Computed values

At the r2SCAN with the coupling to phonons level, Zr4ScN4 in I4/m, no. 87 shows a γ (r2SCAN, with SOC correction if any) of 14.67 mJ/(mol K²).
At the Meep, on r2SCAN+D4 level, Sb4TeSe2 in R-3m, no. 166 (gap: HSE06) shows a mask-induced best-focus difference between two pitches of 13.8 nm and a dense L/S contrast of the mask of 93.9 %.
At the r²SCAN level, GaCo3Zr2 in P63/mmc, no. 194 shows a mean atomic volume of 14.7 Å³ per atom.
At the r²SCAN level, SiSe in C2/m, no. 12 shows a mass per unit volume of 3.22 g cm⁻³, an E_hull (compound itself excluded from the hull) of 91 meV per atom and an E_coh per atom of 3.90 eV/atom.